r2SCAN+rVV10 gives C3H5N3O8 [Cmc21, no. 36] a 2p orbital population per N atom (occupied states) of 1.9 and a N 2p-band center vs. VBM (occupied states) of -7.23 eV.